Computed values

DFT-r2SCAN predicts that orthorhombic Sr2La2O5 (strontium lanthanum oxide) (#64) has a mass of H₂O taken up from ice in the first step relative to the material's initial mass of 6.8 %.